{"formula": "orthorhombic B4 C4 Nb4 Ta3", "sg": "Immm", "xc": "DFT-r2SCAN", "bulk modulus [GPa]": 305}